DFT results

The reaction B-N + H2S → B-SH + H-N of one molecule with one B-N bond in trigonally bonded (sp²) a-BN (bare site, one typical 1.51 Å bond, target B with 3 N neighbors, leaving N with 3 B neighbors, angles to the bond 102° and 125°) was studied in r2SCAN+rVV10 (remark: the glass is a bond-switching model), where its partial charge of the attacked boron from Bader analysis equals 2.27 e and its leaving N Bader charge equals -2.25 e.
The reaction B-O + H2S → B-SH + H-O of one molecule with one B-O bond in borophosphosilicate glass (BPSG) with 3 B and 2 P atoms per 14 Si atoms (Si28B6P4O75 cell) (single bond site chosen for a low-lying transition state (B–O, 1.37 Å), B attacked with 3 O bonded, O leaving with 1 B and 1 Si bonded at 127° to the bond, in the final (product) state) was studied in r2SCAN+rVV10 (remark: the glass is a bond-switching model), where its partial charge of the attacked boron from Bader analysis equals 2.24 e, its leaving O Bader charge equals -1.48 e, its AIM charge on the sulfur atom from the reactant molecule equals -0.59 e and its Bader charge on the transferred H atom equals 0.67 e.